Task: estimate the RPBE at r2SCAN's lattice result for a H–H defect pair (H_i–H_i) in zinc-blende Si0.5Ge0.5 (an ordered alloy, charge 0, C2v symmetry).
Answer: bond length r(H–H) in the defect center (64-site supercell, one k point) 0.773 Å

Task: estimate the r2SCAN+rVV10 result for SiH2Cl2 adsorbed on bare NiAl(110) (coverage 1.08 per nm², intact) (remark: partly dissociated, with a bond stretched by over 18%).
Answer: minimum Si-Ni distance between adsorbate Si and surface Ni 2.25 Å, minimum H-Ni distance between adsorbate H and surface Ni 1.53 Å, largest change in Si-H bond length on adsorption 0.301 Å and largest change in Si-Cl bond length on adsorption 0.040 Å